Calculated properties

compound & symmetry & case & theory & remark & result & lab value \\
\hline
Mg7MnO8 & P4/mmm & - & SevenNet-l3i5 (machine-learned potential) & - & K$_{0}$ 116 GPa & - \\
MnSiN$_{2}$ & P6$_{3}$/mmc & - & hybrid DFT (HSE06) & not the ground state & K$_{0}$ 226 GPa & - \\
Pt2GaSn & Fdd2 & - & DFT (PBEsol) & - & minimum optical phonon frequency ω$_{min}$ at the Γ point (imaginary modes negative) 43.08 1/cm & - \\
L12 TiAl3 & Pm-3m & - & WC & - & calculated bandgap 0.0 eV & TiAl3 (phase not stated): band gap 0 eV (metallic, no gap) \\
NiW & Pm-3m & - & PET-OMat-S (machine-learned potential) & doubtful: the cell is unstable against strain in DFT & elastic tensor component C$_{11}$ 128.9 GPa; elastic tensor component C$_{12}$ 304.7 GPa; elastic tensor component C$_{44}$ 66.48 GPa & - \\
Ga$_{2}$Al$_{2}$B$_{3}$Sb$_{7}$ & R3m & - & MACE-MPA-0 (machine-learned potential) & - & K$_{0}$ 64 GPa & - \\
Ge$_{2}$MnTe$_{4}$ & R-3m & +1.5% biaxial strain in the (0001) plane & r2SCAN+rVV10 & - & average volume per atom 28 Å3/atom & - \\
In$_{4}$NAs$_{3}$ & P3m1 & on the lattice of In4NP3 & TM & - & DOS near E$_{F}$ (about ±0.2 eV) 0.081 states/eV per atom & - \\